DFT results

| crystal | space group | system | theory | density of states N(E) averaged over approximately EF ± 0.2 eV [states/eV per atom] |
|---|---|---|---|---|
| BaCuSn3 | I4mm | under biaxial strain of +1% in the (100) plane, other dimensions fixed | r²SCAN+SOC | 0.247 |